Simulation summary

TiW7 (space group P4/mmm) by HSE => density of states within about 0.4 eV of the Fermi level 0.344 states/eV per atom
TiNi2Cu intermetallic (space group P4/mmm) by HSE => density of states within about 0.4 eV of the Fermi level 0.290 states/eV per atom
Mn3FeCo10 intermetallic (space group Pm) by GGA-PBEsol => density of states within about 0.4 eV of the Fermi level 1.321 states/eV per atom, spin polarisation near the Fermi level -31.27 %, largest spin moment on one atom 1.653 μB, energy of mixing from Mn2Co5 and Fe2Co5 in the R-3m structure -7.062 meV/atom
rock-salt TaC (space group Fm-3m), Ag substituting for Ta, 1 in 27 by GGA-PBEsol => density of states within about 0.4 eV of the Fermi level 0.290 states/eV per atom
Co2NiAl3 intermetallic (space group P4/mmm), neutral N_i center, supercell size: 24 atoms by mBEEF => density of states within about 0.4 eV of the Fermi level 0.447 states/eV per atom
AgSn2Sb (silver tin antimonide) (space group R-3m), Ge_Sn center, substituted fraction x = 1/14 by r²SCAN => density of states within about 0.4 eV of the Fermi level 0.423 states/eV per atom
BaCa2Al intermetallic (space group P21/m) by SOGGA11 => density of states within about 0.4 eV of the Fermi level 0.958 states/eV per atom
CoCu3In6 intermetallic (space group P3m1), neutral Cu_i center, supercell size: 30 atoms by r²SCAN+rVV10 => density of states within about 0.4 eV of the Fermi level 0.302 states/eV per atom
NbCo4Ag intermetallic (space group F-43m), neutral H_i center, supercell size: 24 atoms by GGA-PBEsol => density of states within about 0.4 eV of the Fermi level 1.234 states/eV per atom, spin polarisation near the Fermi level -45.00 %, net spin moment of the cell 10.67 μB, largest spin moment on one atom 0.937 μB
ZrVGe (zirconium vanadium germanide) (space group I4/mmm), Ti_V center, substituted fraction x = 1/10 by vdW-DF2 => density of states within about 0.4 eV of the Fermi level 0.683 states/eV per atom
ScCo2In intermetallic (space group P4/mmm), neutral V_Co center, supercell size: 32 atoms by HSE => density of states within about 0.4 eV of the Fermi level 0.290 states/eV per atom
Ba2Pt5Cu5 (space group Pmmm), neutral Pt vacancy (next to 4 Cu and 4 Pt), 24-atom cell by vdW-DF3-opt2 => density of states within about 0.4 eV of the Fermi level 0.386 states/eV per atom
Nb3Bi intermetallic (space group Pm-3n) by optPBE-vdW => density of states within about 0.4 eV of the Fermi level 0.710 states/eV per atom
Hf2Ti2Al3 (space group Cmmm), Sc substituting for Hf, 1 in 8 by HSE => density of states within about 0.4 eV of the Fermi level 0.458 states/eV per atom
Zr3Co2In3 intermetallic (space group P31m), neutral In_i center, supercell size: 24 atoms by r²SCAN => density of states within about 0.4 eV of the Fermi level 0.625 states/eV per atom
In3Ga3PSb5 (space group Pmm2), neutral P_Sb center (site 1 of 3), supercell size: 24 atoms by TASK => density of states within about 0.4 eV of the Fermi level 0.023 states/eV per atom
Pd2AuSi4 (palladium gold silicide) (space group R-3m) by HSE => density of states within about 0.4 eV of the Fermi level 0.268 states/eV per atom
V5BGe3 (space group P63/mcm) by r²SCAN => density of states within about 0.4 eV of the Fermi level 0.688 states/eV per atom
ZrNbB2 (zirconium niobium boride) (space group Amm2), neutral Nb_Zr center, supercell size: 28 atoms by HSE => density of states within about 0.4 eV of the Fermi level 0.263 states/eV per atom
Mn2IrCo2AuAl2 (space group P-4m2) by GGA-PBEsol => density of states within about 0.4 eV of the Fermi level 0.475 states/eV per atom, spin polarisation near the Fermi level 24.77 %, largest spin moment on one atom 3.260 μB
Zr2MoCu intermetallic (space group Fm-3m), neutral H_i center, supercell size: 32 atoms by r²SCAN => density of states within about 0.4 eV of the Fermi level 0.681 states/eV per atom
La3RhIn3Sn2 intermetallic (space group P31m), neutral V_Sn center, supercell size: 27 atoms by r²SCAN+SOC => density of states within about 0.4 eV of the Fermi level 0.477 states/eV per atom
HfTaNbN3 (space group P3m1), neutral Nb vacancy (site 2 of 2), 48-atom cell by r²SCAN => density of states within about 0.4 eV of the Fermi level 0.298 states/eV per atom
Ta4V3 intermetallic (space group P6/mmm), neutral Ta_V center, supercell size: 28 atoms by GGA-PBEsol => density of states within about 0.4 eV of the Fermi level 1.000 states/eV per atom